Calculated properties

We ran rev-vdW-DF2//r²SCAN+rVV10 on Hf(OiPr)4 adsorbed on dried amorphous SiO2, with strained, exposed Si and 1.4 free OH per nm² (coverage 0.34 per nm², reacted: split into HfC9H21O3 (on O and Si) and C3H7O (on Si), 1 Hf-O bond opened) (remark: the same calculation in r2SCAN+rVV10 missed its lab check; one small patch, and a learned potential made the glass; counts from the monomer, though the vapour can be largely dimers; the surface is metastable, as it has a lower form; other products may be lower) and found that its reactive adsorption energy from the gas (negative if exothermic) is -4.45 eV.

We ran RPBE-D3//r²SCAN+rVV10 on benzaldehyde adsorbed on Si(100)-(2×1), with one Cl on each dimer atom (coverage 0.85 per nm², reacted: its O on 1 Si, 1 of its C on 1 Si, inserted into a surface bond, and in the surface 1 Si-Si bond opened) (remark: not checked against measurements; other products may be lower) and found that its reactive adsorption energy from the gas (negative if exothermic) is -0.27 eV.

When HCOOH/a-HfO2 with 6.7 surface OH groups per nm² (coverage 0.84 per nm², reacted: split into CHO2 (on Hf) and H (on O), 1 O-H bond opened) is calculated with RPBE-D3//r²SCAN+rVV10 (remark: not checked against measurements; one small patch, and a learned potential made the glass; other products may be lower), the reactive adsorption energy from the gas (negative if exothermic) is -0.78 eV.